Calculated properties

PET-OMAD-S (machine-learned potential) gives a neutral Ti-on-Mo antisite (next to 1 Se and 5 Te) in TiMo3Se3Te5 [P1] (24-atom cell, from the pure elements) (remark: doubtful: it includes the strain energy of another functional's geometry) a formation energy E_f of -0.99 eV.
BLYP+D3 predicts that the (100) surface of HgZnSe2 [Pna21] (3.6 Å film) has a conduction band minimum below the vacuum level of 3.62 eV.
r2SCAN predicts that V3Ru2Ga2 [R-3m, No. 166] has a cell volume per atom of 13.5 A^3/atom.
r2SCAN predicts that Zr6CN3 [C2] has a volumetric mass density of 6.683 g cm⁻³, a mean NN distance of 2.260 angstrom, a cell length a of 5.629 angstrom, a b-axis lattice constant of 9.938 angstrom, a c-axis length of 5.628 angstrom and an interaxial angle β in the conventional cell of 108.3 °.
HSE06 predicts that W4NiIr5Co6 [Cmc21, No. 36] (far pair) has a density of states N(E) averaged over approximately E_F ± 0.4 eV of 0.328 states/eV per atom, a spin polarization P close to the Fermi level of 37.13 %, a total spin moment per cell of 18.36 Bohr magnetons and a maximum local spin moment of 1.972 Bohr magnetons.
HSE06 gives a S dopant on a N site (S_N) in Ti3Zn3N [Fd-3m, No. 227] (1 in 4) a substitutional energy of 0.66 eV.
r2SCAN+SOC gives a Mo2Rh2Pt5(100) slab [C2/m, No. 12] (8.2 Å film) a density of states N(E) averaged over approximately E_F ± 0.2 eV of 0.910 states/eV per atom.
rev-vdW-DF2 gives NbMoS2Se2 [Cm, No. 8] (remark: doubtful: it includes the strain energy of another functional's geometry) a formation enthalpy of -0.94 eV per atom.
r2SCAN+SOC predicts that a neutral Ti-on-Al antisite in TiMo5PtAl [Pmm2] (32-atom cell) has a density of states N(E) averaged over approximately E_F ± 0.4 eV of 0.856 states/eV per atom.
r2SCAN gives a neutral Sn vacancy (V_Sn) in CsRbSn2O3 [R-3m, No. 166] (28-atom cell) an average outward relaxation of the first-neighbor shell around the defect of 0.281 angstrom and a maximum change in position of a host atom of 0.369 angstrom.
r2SCAN gives an I dopant on a S site (I_S) (site 1 of 3) in AgCd2GaS4 [Pmn21, No. 31] (1 in 16) a cell length a of 8.234 angstrom, a b-axis lattice constant of 7.056 angstrom, a c-axis length of 6.719 angstrom, an average nearest-neighbor distance at the 4-coordinate dopant site of 2.944 angstrom and a ΔV_atom/V_atom of 3.945 %.
HSEsol predicts that a LaCrS3(010) slab [Pnma, No. 62] (7.5 Å film) has a conduction band minimum below the vacuum level of 4.87 eV.
N12 predicts that the (100) surface of Rb4KI5 [I4/mmm] (10.2 Å film) has a conduction band minimum below the vacuum level of 1.67 eV.
PBEsol gives Rb2NbCl6 [Fm-3m, No. 225] a density of states N(E) averaged over approximately E_F ± 0.2 eV of 1.067 states/eV per atom.
PBEsol predicts that a Ca2ScPd3(101) slab [P4/mmm, No. 123] (9.6 Å film) has an E_vac − E_F of 3.33 eV.
HSE06 predicts that a S dopant on a Se site (S_Se) (site 2 of 4) in MgCd5Se6 [R3, No. 146] (1 in 12) has a calculated largest gap near E_F of 1.922 eV and a calculated electronic gap between occupied and empty levels of 1.922 eV.
DD-r2SCANH gives N substituting for O (5-fold site) in MgLa2TiO6 [C2/m] (1 in 18) (remark: doubtful) a calculated largest gap near E_F of 2.767 eV.
CHGNet 0.3.0 (machine-learned potential) gives Fe3Al2 [Fdd2, No. 43] a cell volume per atom of 12.1 A^3/atom.
PBEsol gives a neutral Fe vacancy (V_Fe) (site 1 of 3) in Hf2Fe7 [C2/m, No. 12] (36-atom cell) a density of states N(E) averaged over approximately E_F ± 0.4 eV of 1.074 states/eV per atom, a spin polarization P close to the Fermi level of -18.71 %, a total spin moment per cell of 48.68 Bohr magnetons and a maximum local spin moment of 2.140 Bohr magnetons.
MS-B86bl predicts that a thin film exposing the (110) face of RhCo (about 9 Å thick ({100} on the underlying cubic axes)) (remark: doubtful) has an E_vac − E_F of 4.64 eV.
HISS predicts that Ti3Se4 [C2/m] has a density of states N(E) averaged over approximately E_F ± 0.2 eV of 0.333 states/eV per atom.
r2SCAN+rVV10 predicts that a Ru dopant on a Fe site (Ru_Fe) in LiFeAl2O6 [C2/m, No. 12] (1 in 5) (remark: not the ground state) has a substitutional energy of 1.04 eV.
r2SCAN gives RhPdAs [P-62m, No. 189] a cell length a of 6.446 angstrom, a c-axis length of 3.717 angstrom, a volumetric mass density of 10.59 g cm⁻³, a mean NN distance of 2.469 angstrom and a shortest interatomic contact of 2.405 angstrom.
r2SCAN predicts that Bi substituting for Cd in cinnabar-type CdTe [P3121] (1 in 12) (remark: doubtful: the cell's symmetry or starting geometry may have kept it from a lower structure) has a substitutional energy of 1.80 eV.
SCAN predicts that the neutral O interstitial (O_i) in ordered Sn0.0625Si0.4375Ge0.5 [P3m1, No. 156] (32-atom cell, from the pure elements) (remark: doubtful: it includes the strain energy of another functional's geometry) has a formation energy E_f of -2.35 eV.
HSE12s predicts that the (100) surface of TaIr5 [Cmmm] (7.7 Å film) has an E_vac − E_F of 5.17 eV.
HSE06 gives a neutral Si vacancy (V_Si) in CeMo2CSi2 [P4/mmm, No. 123] (24-atom cell, from the pure elements) (remark: doubtful: it includes the strain energy of another functional's geometry) a formation energy E_f of 2.45 eV.
mBEEF gives a Ga dopant on an Al site (Ga_Al) (8-fold site) in Pd5Al3 [Pbam, No. 55] (1 in 12) a density of states N(E) averaged over approximately E_F ± 0.4 eV of 0.321 states/eV per atom.
LDA predicts that an Y2Rh2Zn(010) slab [Immm, No. 71] (8.7 Å film) has a density of states N(E) averaged over approximately E_F ± 0.2 eV of 0.557 states/eV per atom.
r2SCAN gives YSc5SiSe3S2 [Cm, No. 8] a cell volume per atom of 20.3 A^3/atom.
PBEsol predicts that a FrScSe2(11-20) slab [P63/mmc, No. 194] (6.0 Å film) has an E_surf of 0.45 J/m².
r2SCAN gives a S dopant on a Te site (S_Te) (site 4 of 6) in ordered Cd0.5Hg0.5Te [P3m1, No. 156] (1 in 24) a cell length a of 4.619 angstrom, a c-axis length of 22.73 angstrom, an average nearest-neighbor distance at the 4-coordinate dopant site of 2.640 angstrom and a ΔV_atom/V_atom of -1.214 %.